First-principles data

Within MACE-MPA-0 (machine-learned potential), dimanganese boride (I4/mcm, tetragonal) (ε_biax = +2% in the (100) plane) is found to have a strain energy E_s of 10.32 meV per atom and a mean in-plane normal stress in the tension-positive convention of 9.027 GPa.
GaInNa2H4 (Amm2, orthorhombic) (+2.4% axial strain along [001] at fixed cross-section) was studied in PET-OMat-S (machine-learned potential), where its strain energy E_s equals 1.141 meV per atom and its longitudinal stress in uniaxial tension (+) or compression (−) equals 0.842 GPa.
AuAgS (P2_1/m, monoclinic) (ε_biax = +1% in the (100) plane) was studied in r2SCAN+rVV10, where its strain energy E_s equals 0.876 meV per atom and its mean in-plane normal stress in the tension-positive convention equals 0.638 GPa.
rocksalt zinc oxide (uniaxial strain ε = +0.5% along [001]) was studied in r2SCAN meta-GGA, where its strain energy E_s equals 0.106 meV per atom and its longitudinal stress in uniaxial tension (+) or compression (−) equals 0.694 GPa.
Al3PAs2 (I-4m2, tetragonal) (ε_biax = +2% in the (001) plane) was studied in SG4, where its strain energy E_s equals 5.728 meV per atom and its mean in-plane normal stress in the tension-positive convention equals 2.081 GPa.
Within DFT (PBEsol), Sc2SbAsO6 (R3m, rhombohedral) (ε_biax = -0.8% in the (10-10) plane) is found to have a strain energy E_s of 0.726 meV per atom and a mean in-plane normal stress in the tension-positive convention of -1.009 GPa.
TiHfGe4 (Amm2, orthorhombic) (ε_biax = +2.4% in the (001) plane) was studied in PET-OMat-S (machine-learned potential), where its strain energy E_s equals 11.67 meV per atom and its mean in-plane normal stress in the tension-positive convention equals 4.387 GPa.
Within DFT (PBEsol), silicon carbide (Imm2, orthorhombic) (ε_biax = +1.5% in the (001) plane) is found to have a strain energy E_s of 7.585 meV per atom and a mean in-plane normal stress in the tension-positive convention of 7.104 GPa.
bromellite (beryllium oxide) ((11-20) in-plane biaxial strain of +1.5%, no out-of-plane cell relaxation) was studied in SCAN, where its strain energy E_s equals 4.639 meV per atom and its mean in-plane normal stress in the tension-positive convention equals 8.155 GPa.
RbCs2AsF6 (Fm-3m, cubic) (+1.6% axial strain along [110] at fixed cross-section) was studied in DFT (PBEsol), where its strain energy E_s equals 0.739 meV per atom and its longitudinal stress in uniaxial tension (+) or compression (−) equals 0.690 GPa.
Within r2SCAN meta-GGA, γ-magnesium orthogermanate (ε_biax = +2% in the (001) plane) is found to have a strain energy E_s of 7.546 meV per atom and a mean in-plane normal stress in the tension-positive convention of 5.848 GPa.
Within HSE06 hybrid DFT, Si4GeSn3 (Cmm2, orthorhombic) (ε_biax = +3% in the (001) plane) is found to have a strain energy E_s of 16.60 meV per atom and a mean in-plane normal stress in the tension-positive convention of 3.368 GPa.
Within r2SCAN meta-GGA, SnSi3 (Cmcm, orthorhombic) (ε_biax = -2.25% in the (100) plane) (remark: doubtful) is found to have a strain energy E_s of 9.903 meV per atom.
ZnTe (F-43m) (+1.5% shear strain between [001] and [110]) was studied in SCAN+rVV10, where its strain energy E_s equals 0.788 meV per atom and its τ equals 0.551 GPa.
KInO2 (P63/mmc) (+1% biaxial strain in the (11-20) plane) was studied in r2SCAN+D4, where its strain energy E_s equals 1.732 meV per atom and its mean in-plane normal stress in the tension-positive convention equals 1.909 GPa.
Within r2SCAN+D3(BJ), platinum disulfide (P6_3mc, hexagonal) (ε_biax = +0.8% in the (0001) plane) is found to have a strain energy E_s of 1.702 meV per atom and a mean in-plane normal stress in the tension-positive convention of 1.805 GPa.
L12-ordered CuAu3 (ε_biax = +1% in the (110) plane) was studied in DFT-LDA, where its strain energy E_s equals 1.498 meV per atom and its mean in-plane normal stress in the tension-positive convention equals 1.975 GPa.
Within r2SCAN meta-GGA, calcium fluoroberyllate (I4_1/a, tetragonal) (shear strain of +3.6% between the [110] and [001] directions) is found to have a strain energy E_s of 2.119 meV per atom and a τ of 1.743 GPa.
Within EAM (force field), Ni2Ti (Fd-3m, cubic) (+1.6% axial strain along [001] at fixed cross-section) is found to have a strain energy E_s of 2.182 meV per atom and a longitudinal stress in uniaxial tension (+) or compression (−) of 3.263 GPa.
B3As2Sb (Imm2, orthorhombic) (ε_biax = -2.4% in the (010) plane) was studied in PET-OMat-S (machine-learned potential), where its strain energy E_s equals 15.93 meV per atom and its mean in-plane normal stress in the tension-positive convention equals -7.188 GPa.
Within DFT-LDA, Li2LaAlO4 (I-42m) (+2.4% biaxial strain in the (110) plane, other dimensions held) is found to have a strain energy E_s of 9.935 meV per atom and a mean in-plane normal stress in the tension-positive convention of 6.096 GPa.
Within MACE-MPA-0 (machine-learned potential), Ag4Cl3Br (I-42m, tetragonal) (uniaxial strain ε = -1.5% along [001]) is found to have a strain energy E_s of 0.060 meV per atom and a longitudinal stress in uniaxial tension (+) or compression (−) of -0.043 GPa.
Within Stillinger-Weber (force field), zinc sulphide (P6_3mc, hexagonal) (uniaxial strain ε = +1% along [1-100]) is found to have a strain energy E_s of 0.360 meV per atom and a longitudinal stress in uniaxial tension (+) or compression (−) of 0.583 GPa.
Within DFT (PBEsol), MoV2O8 (Cmm2, orthorhombic) (uniaxial strain ε = +1% along [100]) is found to have a strain energy E_s of 0.892 meV per atom and a longitudinal stress in uniaxial tension (+) or compression (−) of 2.214 GPa.